trigonal AgS₂Sc in P3̄m1, no. 164 by HSE06 hybrid DFT => high-frequency relative permittivity 7.69, n 2.77, n_max − n_min 0.009, below-bandgap Fresnel reflectance 0.221, electronic polarizability 12.7 Å³ per formula unit
orthorhombic F₇InMnZr in Cmcm, no. 63 by HSE06 hybrid DFT => high-frequency relative permittivity 2.64, n 1.62, n_max − n_min 0.023, below-bandgap Fresnel reflectance 0.057, electronic polarizability 12.8 Å³ per formula unit
trigonal CrCu₂GaO₄ in P3̄m1, no. 164 by r2SCAN+U and HSE06 => high-frequency relative permittivity 5.20, ε0 − ε∞ 3.61, n 2.28, n_max − n_min 0.260, below-bandgap Fresnel reflectance 0.152, electronic polarizability 12.1 Å³ per formula unit
rhombohedral copper(I) chromite in R3̄m, no. 166 by HSE06 hybrid DFT => high-frequency relative permittivity 5.64, n 2.37, n_max − n_min 0.269, below-bandgap Fresnel reflectance 0.166, electronic polarizability 6.32 Å³ per formula unit